Simulation summary

r2SCAN+rVV10 run on RbGeI3 (Pm-3m) finished: formation energy relative to the convex hull = 41 meV atom⁻¹, crystal binding energy relative to isolated atoms = 2.70 eV per atom, ρ_calc = 4.47 g/cm^3, SOC-corrected formation energy = -0.836 eV per atom
r2SCAN+rVV10 shifted to the HSE06 gap run on Cs₂PrSmSe₄ (P2/m, No. 10) finished: refractive index at 589 nm normal to the ab plane = 2.37, index of refraction for b-polarized light (589 nm) = 2.50, RI at 589 nm (along a) = 2.50
r2SCAN+rVV10 run on C₃H₈O₆P₂Zn (P2₁/c, No. 14) finished: CBM effective mass = 0.82 m0
r2SCAN meta-GGA run on Ca₂Pt₃AuAl₄ (P4̄m2, No. 115) finished: average net Bader charge per Ca atom = 1.45 e, average net Bader charge per Pt atom = -2.85 e, average net Bader charge per Au atom = -1.71 e, average net Bader charge per Al atom = 1.83 e
r2SCAN meta-GGA run on HfAuSi (Cmcm, No. 63) finished: avg. Bader vol. (Hf) = 13.7 Å3, avg. Bader vol. (Au) = 21.5 Å3, avg. Bader vol. (Si) = 16.1 Å3
r2SCAN meta-GGA run on Y2MoCoSi2C (Cm) finished: abs(C_Q) for Co = 23.2 MHz, highest ν_NQR(Co) = 4.55 MHz, principal EFG component V_zz at the C site = -3.05 ×10²¹ V/m², electric field gradient asymmetry η at the carbon nucleus = 0.35
r2SCAN+rVV10 run on C13H9N5O2 (P-1) finished: CBM effective mass = 5.30 m0
r2SCAN meta-GGA run on ScZr₂Al (P4/mmm, No. 123) finished: DOS(E_F) = 1.01 per eV per atom
r2SCAN meta-GGA run on Pt₃Cu₂In (Cmmm, No. 65) finished: ħω_p = 6.20 eV, rms band velocity at the Fermi level = 8.02 ×10⁵ m/s, figure of merit ρ_0λ = 10.8 ×10⁻¹⁶ Ω m², minimum unscreened plasma frequency = 5.84 eV, max. plasma freq. = 6.53 eV, best-axis ρλ = 10.5 ×10⁻¹⁶ Ω m²
r2SCAN meta-GGA run on BaAu₉Sb₂ (R3̄m, No. 166) finished: ħω_p (intraband, unscreened) = 3.58 eV, lowest bare plasma energy over all polarisations = 3.01 eV, plasmonic figure of merit −ε′/ε″ at 633 nm = 0.39, solar-weighted absorptance of an optically thick sample = 38 %, luminous transmittance T_lum for a 10 nm thin film = 25 %, spectral width of the hyperbolic regime = 0.00 eV
r2SCAN meta-GGA run on A15 V3Si (Pm-3n) finished: ε_2^inter(0.5 eV) = 83, ε_2^inter(0.75 eV) = 41, ε_2^inter(1 eV) = 44, ε_2^inter(1.25 eV) = 45, ε_2^inter(1.5 eV) = 34, ε_2^inter(2 eV) = 31
r2SCAN meta-GGA run on Y₂RhSnSi (C2/m, No. 12) finished: real relative permittivity (n² − k²) at 633 nm = 6.1, imaginary part of the relative permittivity at 633 nm = 15
r2SCAN meta-GGA run on strontium tellurite (Pnma, No. 62) finished: formation energy relative to the convex hull = 24 meV atom⁻¹, crystal binding energy relative to isolated atoms = 4.60 eV per atom, ρ_calc = 5.05 g/cm^3, SOC-corrected formation energy = -2.072 eV per atom [experiment: SrTeO3 (phase not stated): density = 4.82 g/cm³]
r2SCAN meta-GGA run on Sc₂H₄S (R3̄m, No. 166) finished: number of 3d electrons per scandium atom in filled states = 1.8, DOS-weighted average of E − E_F over occupied Sc 3d states = -4.87 eV, number of 1s electrons per hydrogen atom in filled states = 1.2, DOS-weighted average of E − E_F over occupied H 1s states = -5.67 eV, number of 3p electrons per sulfur atom in filled states = 4.8, DOS-weighted average of E − E_F over occupied S 3p states = -4.80 eV
r2SCAN+rVV10 run on C2H6Br3InSe (Pnma) finished: principal EFG component V_zz at the Se site = -29.5 ×10²¹ V/m², electric field gradient asymmetry η at the selenium nucleus = 0.69
r2SCAN meta-GGA run on ScMg₄Zn₅ (P4/mmm, No. 123) (remark: metallic, and in good metals electrons carry most of the heat) finished: ratio of bulk to shear moduli (K/G) = 2.02, longitudinal speed of sound = 4.79 km s⁻¹, S-wave velocity V_S = 2.62 km s⁻¹, Debye-averaged speed of sound = 2.92 km s⁻¹, Debye temperature T_D = 334 K, minimum lattice contribution to the thermal conductivity = 0.83 W m⁻¹ K⁻¹